DFT results

r²SCAN+rVV10 run on MnNbS₅ [P2₁/m, #11] finished: PDOS(EF) of manganese 3d orbitals per eV per atom of Mn = 0.77, PDOS(EF) of niobium 4d orbitals per eV per atom of Nb = 0.59, PDOS(EF) of sulfur 3p orbitals per eV per atom of S = 0.23